| formula | space group | method | formation energy [eV/atom] |
|---|---|---|---|
| Cd4 Ge2 Mg1 Se3 Te4 | P3m1 | r2SCAN+rVV10 | -0.5 |